DFT results

Compound	Symmetry	Case	Theory	Remark	ΔEf [eV]
ordered In0.25Ga0.75Sb	No. 160	neutral missing Sb atom (site 5 of 8), 48-atom cell, from the pure elements	SOGGA	doubtful: it includes the strain energy of another functional's geometry	1.78
Mg2Cu	Fddd	neutral Cu-on-Mg antisite (site 2 of 2), 36-atom cell, Cu-rich	DFT (r2SCAN)	-	0.34
Al3InP2Sb2	No. 35	neutral Al antisite on the In site, 32-atom cell, from the pure elements	PET-OMat-S+D3(BJ) (machine-learned potential)	-	-0.41
Zn7CdS6Se2	No. 1	neutral missing Zn atom (site 7 of 7), 32-atom cell, from the pure elements	SevenNet-0 (machine-learned potential)	-	3.00
YTaN2O	Pmc21	neutral Y vacancy, 40-atom cell, from the pure elements	DFT-PBEsol	doubtful	9.83
AgPt3	No. 187	neutral interstitial N atom, 36-atom cell, Pt-rich	hybrid DFT (HSE06)	doubtful: it includes the strain energy of another functional's geometry	2.95
Bi3Ca9N2	No. 164	neutral interstitial C atom, 28-atom cell, from the pure elements	DFT (r2SCAN)	-	-1.06
NbBa2N3	No. 15	neutral missing Nb atom, 24-atom cell, from the pure elements	hybrid DFT (HSE06)	doubtful: it includes the strain energy of another functional's geometry	12.13
Al3AgCo2	No. 123	neutral missing Al atom (8-fold site), 24-atom cell, from the pure elements	DFT-PBEsol	-	3.23
Ga6AgLa	No. 123	neutral missing La atom, 32-atom cell, from the pure elements	DFT (r2SCAN)	-	3.83
Nb5TiC3	No. 146	neutral missing Ti atom, 36-atom cell, from the pure elements	DFT (r2SCAN)	-	5.16
AlGaS3	No. 1	neutral Al interstitial, 30-atom cell, from the pure elements	DFT-PBEsol	-	0.73
CrCsTe2	No. 160	neutral missing Cr atom, 28-atom cell, from the pure elements	DFT (r2SCAN)	-	3.20
GaZn3Au4Ba2	No. 115	neutral missing Zn atom (4-fold site), 30-atom cell, from the pure elements	r2SCAN+SOC	doubtful: it includes the strain energy of another functional's geometry	0.66
yttrium fluoride (YF3)	No. 165	neutral missing F atom (next to 6 F and 3 Y), 24-atom cell, F-rich	rSCAN	doubtful: it includes the strain energy of another functional's geometry	6.67
Al5CuTi6	No. 65	neutral Ti antisite on the Al site (site 2 of 3), 36-atom cell, from the pure elements	TM	doubtful: it includes the strain energy of another functional's geometry	1.23
ZnHg2Cd2S5	No. 8	neutral Cd antisite on the Hg site (site 1 of 2), 50-atom cell, from the pure elements	optB88-vdW	doubtful: it includes the strain energy of another functional's geometry	-1.17
TaW3N4	Pmm2	neutral H interstitial, 32-atom cell, from the pure elements	PET-OMat-S (machine-learned potential)	-	1.51
Na3Sr2CaSb2Bi	No. 38	neutral missing Na atom (site 2 of 2), 36-atom cell, from the pure elements	DFT (r2SCAN)	-	1.54
In3CuAg4	No. 156	neutral missing Ag atom (site 3 of 4), 32-atom cell, from the pure elements	DFT-PBEsol	doubtful: the cell's symmetry or starting geometry may have kept it from a lower structure	0.85
Ga5N2As3	No. 5	neutral missing As atom (site 1 of 2), 30-atom cell, from the pure elements	DFT-PBEsol	-	2.98
Si3CGe2	No. 156	neutral Ge interstitial, 24-atom cell, from the pure elements	DFT-PBEsol	doubtful: the cells may differ in a second way, such as a distortion that only some of them made, so their differences needn't come from the stated change	0.24
Au2PdLa3Mg3	No. 157	neutral La antisite on the Mg site, 54-atom cell, from the pure elements	PET-OMat-S (machine-learned potential)	-	0.44
SrIr2B2	Fddd	neutral B vacancy, 30-atom cell, from the pure elements	hybrid DFT (HSE06)	doubtful: it includes the strain energy of another functional's geometry	2.74